Computed values

Calculations on NbTa$_2$C$_3$ [C2/m] with PET-OMat-S (machine-learned potential) yield a lowest optical phonon frequency at Γ (imaginary shown as negative) of 85.17 cm⁻¹.
Calculations on ordered HfTa$_{0.5}$Nb$_{0.5}$C$_2$ [P4/mmm] with GGA-PBE yield a lowest optical phonon frequency at Γ (imaginary shown as negative) of 114.1 cm⁻¹.
With PET-MAD-S 1.6 (machine-learned potential), we obtain for Sn$_2$CuAu [P-3m1] a lowest optical phonon frequency at Γ (imaginary shown as negative) of 69.99 cm⁻¹.
Calculations on Ca2ZnSn [Amm2] with PET-OMAD-S (machine-learned potential) yield a lowest optical phonon frequency at Γ (imaginary shown as negative) of 108.5 cm⁻¹.
Calculations on ordered In$_{0.5}$Ga$_{0.5}$Sb [P3m1] with PBEsol+D3 yield a lowest optical phonon frequency at Γ (imaginary shown as negative) of 28.75 cm⁻¹.
With PET-MAD-S 1.6 (machine-learned potential), we obtain for TaVN2 [P-6m2] a lowest optical phonon frequency at Γ (imaginary shown as negative) of 223.4 cm⁻¹.
Calculations on CoFe$_2$O$_3$ [I4/mmm] with PET-OMat-S (machine-learned potential) yield a lowest optical phonon frequency at Γ (imaginary shown as negative) of 132.8 cm⁻¹.
Calculations on Zr$_4$CN$_3$ [C2/m] with SevenNet-0 (machine-learned potential) yield a lowest optical phonon frequency at Γ (imaginary shown as negative) of 130.3 cm⁻¹.
Calculations on Ga3SbS4 [I4/mmm] with MACE-MPA-0 (machine-learned potential) yield a lowest optical phonon frequency at Γ (imaginary shown as negative) of -77.42 cm⁻¹.
Calculations on TaMoN2 [P-3m1] with PET-MAD-S 1.6 (machine-learned potential) yield a lowest optical phonon frequency at Γ (imaginary shown as negative) of 134.7 cm⁻¹.
With MACE-MPA-0 (machine-learned potential), we obtain for V2HfTa2C5 [Imm2] a lowest optical phonon frequency at Γ (imaginary shown as negative) of 101.8 cm⁻¹.
With MACE-MPA-0 (machine-learned potential), we obtain for ordered Zr$_{0.5}$Ti$_{0.5}$GeSi [C2] a lowest optical phonon frequency at Γ (imaginary shown as negative) of 110.8 cm⁻¹.
Calculations on InGaS3 [R32] with GGA-PBEsol yield a lowest optical phonon frequency at Γ (imaginary shown as negative) of 64.76 cm⁻¹.
Calculations on PdIrGe [P4/nmm] with PET-MAD-S 1.6 (machine-learned potential) yield a lowest optical phonon frequency at Γ (imaginary shown as negative) of 50.70 cm⁻¹.
Calculations on ordered Ga$_{0.2}$Al$_{0.8}$As$_{0.2}$Sb$_{0.8}$ [P1] with GGA-PBE (remark: doubtful: it relaxed to a cell whose proportions differ from the given one's by over 8%) yield a lowest optical phonon frequency at Γ (imaginary shown as negative) of 50.77 cm⁻¹, an average high-frequency dielectric constant of 13.27 and a n$_{avg}$ (long-wavelength limit, mean over directions) of 3.643.
With PET-OMat-S (machine-learned potential), we obtain for ordered W$_{0.5}$Mo$_{0.5}$GeSi [C2/m] a lowest optical phonon frequency at Γ (imaginary shown as negative) of 130.1 cm⁻¹.
Calculations on Mo$_2$WNb [Cmm2] with GGA-PBE yield a lowest optical phonon frequency at Γ (imaginary shown as negative) of 100.3 cm⁻¹.
With PBE+D3(BJ), we obtain for K2MgH2F2 [I4/mmm] a lowest optical phonon frequency at Γ (imaginary shown as negative) of 110.7 cm⁻¹.
Calculations on Mg2ClBr3 [P2/m] with PBE+D3(BJ) yield a lowest optical phonon frequency at Γ (imaginary shown as negative) of 50.53 cm⁻¹, an average high-frequency dielectric constant of 3.276 and a n$_{avg}$ (long-wavelength limit, mean over directions) of 1.810.
Calculations on FeMnVTi [P4mm] with GGA-PBEsol yield a lowest optical phonon frequency at Γ (imaginary shown as negative) of 162.8 cm⁻¹.
Calculations on ordered SnSi$_{1.5}$Ge$_{1.5}$C [R3m] with SevenNet-l3i5 (machine-learned potential) (remark: doubtful: it relaxed to a cell whose proportions differ from the given one's by over 8%) yield a lowest optical phonon frequency at Γ (imaginary shown as negative) of 32.65 cm⁻¹.
With MACE-MPA-0 (machine-learned potential), we obtain for CuCoSi$_2$ [Pmc2$_1$] (remark: doubtful: it relaxed to a cell whose proportions differ from the given one's by over 8%) a lowest optical phonon frequency at Γ (imaginary shown as negative) of 120.1 cm⁻¹.
With SevenNet-0 (machine-learned potential), we obtain for ordered Sn$_{0.4}$Ge$_{0.6}$Se$_{0.4}$Te$_{0.6}$ [Cm] a lowest optical phonon frequency at Γ (imaginary shown as negative) of 24.33 cm⁻¹.
Calculations on Mo$_2$W$_5$ [C2/m] with EAM (force field) yield a lowest optical phonon frequency at Γ (imaginary shown as negative) of 93.29 cm⁻¹.